{"formula": "Nb3TiSi2Sn2", "sg": "P3m1", "xc": "r²SCAN", "volume per atom [Å^3/atom]": 19.0}
{"formula": "SnSSe", "sg": "P63mc", "xc": "LDA", "volume per atom [Å^3/atom]": 23.3}
{"formula": "Cd2Zn4S5Te", "sg": "P3", "case": "-4.5% biaxial strain in the (0001) plane", "xc": "PET-OMat-S (machine-learned potential)", "volume per atom [Å^3/atom]": 22.1}
{"formula": "Sn3S", "sg": "Pmm2", "case": "(001) biaxial strain, ε = +2%", "xc": "r²SCAN", "volume per atom [Å^3/atom]": 27.8}
{"formula": "NbIrGa5", "sg": "P4/mmm", "xc": "PET-OMat-S (machine-learned potential)", "volume per atom [Å^3/atom]": 16.9}
{"formula": "Rh3CoCu6Al2", "sg": "Cm", "xc": "GGA-PBEsol", "volume per atom [Å^3/atom]": 12.3}
{"formula": "ordered PbS0.25Se0.5Te0.25", "sg": "Cccm", "xc": "LDA", "volume per atom [Å^3/atom]": 28.3}
{"formula": "ordered Ta0.5Nb1.5CoSi2", "sg": "C2", "xc": "HSE", "volume per atom [Å^3/atom]": 13.8}